PET-OMat-S (machine-learned potential) run on lead silicide PbSi5 (Fmm2) finished: V/N = 24.6 Å3/atom
PET-OMat-S (machine-learned potential) run on intermetallic TiTaCo3Cu (R3m) finished: V/N = 12.7 Å3/atom
PBEsol run on C2 N1 Y6 (C2/m), -1.5% biaxial strain in the (010) plane finished: density of states N(E) averaged over approximately E_F ± 0.2 eV = 0.895 states/eV per atom, strain-induced change in total energy = 4.389 meV per atom, average in-plane normal stress (+ tensile, − compressive) = -2.245 GPa
MACE-MPA-0 (machine-learned potential) run on BaCu2SnGe (I4mm) finished: V/N = 22.5 Å3/atom
SevenNet-l3i5 (machine-learned potential) run on intermetallic Zr2CdAl (P4/mmm) finished: elastic tensor component C44 = 46.70 GPa, ν_H = 0.344, polycrystalline longitudinal sound velocity = 4.516 km s⁻¹, transverse acoustic velocity v_T in polycrystalline form = 2.202 km s⁻¹, θ_D from elastic constants = 269.1 K
PBEsol run on Ag5Li3 (P4/mmm), +1% biaxial strain in the (110) plane finished: density of states N(E) averaged over approximately E_F ± 0.2 eV = 0.335 states/eV per atom, strain-induced change in total energy = 0.447 meV per atom, average in-plane normal stress (+ tensile, − compressive) = 0.489 GPa
PET-OMat-S (machine-learned potential) run on intermetallic TiPt7 (Fm-3m) finished: lowest optical-branch frequency at the BZ center (negative for an imaginary mode) = 48.37 cm⁻¹
MS2 run on cesium strontium cadmium antimonide Cs2SrCdSb2 (P-4m2) finished: m_h* (harmonic average over directions) = 0.639 m_e
MACE-MPA-0 (machine-learned potential) run on sodium cadmium indium sulfide NaCd2InS4 (Cm) (remark: without LO-TO splitting) finished: ω_max(Γ) = 319 cm⁻¹
GFN1-xTB (tight binding) run on ordered Ga0.625Al0.375As (Cm), at 4 GPa finished: V/N = 21.8 Å3/atom
PBEsol+DMFT run on intermetallic FeCu12In3 (P4/mmm) finished: computed band gap = 0.00 eV
PBEsol run on zirconium titanium carbide ZrTi2C3 (Immm), +3.6% shear strain between [100] and [001] finished: density of states N(E) averaged over approximately E_F ± 0.2 eV = 0.153 states/eV per atom, strain-induced change in total energy = 8.924 meV per atom, τ_shear = 7.295 GPa
SCAN+rVV10 run on GaBN2 (P-4m2), +2% uniaxial strain along [110] finished: strain-induced change in total energy = 2.980 meV per atom, uniaxial stress (+ tensile, − compressive) = 6.543 GPa
PBEsol run on cesium lithium zinc sulfide CsLiZnS2 (I-4m2) finished: elastic tensor component C33 = 50.88 GPa, elastic tensor component C44 = 20.23 GPa, ν_H = 0.224, polycrystalline longitudinal sound velocity = 3.998 km s⁻¹, transverse acoustic velocity v_T in polycrystalline form = 2.385 km s⁻¹, θ_D from elastic constants = 279.4 K
EAM (force field) run on intermetallic WAu7 (I4/mmm) (remark: doubtful: it relaxed to a cell whose proportions differ from the given one's by over 8%) finished: bulk modulus B_0 = 164 GPa
HSE06 run on Be1 Cd1 O4 Si1 (I-4), on the lattice of BeCdGeO4 finished: computed band gap = 4.40 eV
LDA run on Au2NiSn (P4/nmm) finished: density of states N(E) averaged over approximately E_F ± 0.2 eV = 0.547 states/eV per atom
PBEsol run on ordered Ta0.5Nb0.5P (P3m1) finished: density of states N(E) averaged over approximately E_F ± 0.2 eV = 0.540 states/eV per atom
PBEsol run on zirconium molybdenum silicide ZrMoSi (Pnma) finished: density of states N(E) averaged over approximately E_F ± 0.4 eV = 0.473 states/eV per atom
r²SCAN run on intermetallic Nb2PtPd3 (Pmm2), -1.5% biaxial strain in the (100) plane finished: V/N = 15.4 Å3/atom
PBEsol run on ordered Mg0.5Hg0.25Zn0.25Se0.75S0.25 (Cm), at 4.5 GPa finished: electron band mass = 0.14 m_e
r²SCAN run on ordered Hg0.5Zn0.5Se (P-4m2), Pm order with 67% unlike pairs finished: configurational energy (R3m ordering taken as zero) = -16.25 meV per atom
HISS run on C6H12N2S4 (P-1), at 4 GPa finished: electron band mass = 0.47 m_e
AM05 run on intermetallic MoNiCuAl (P4mm), +2% biaxial strain in the (100) plane finished: V/N = 12.8 Å3/atom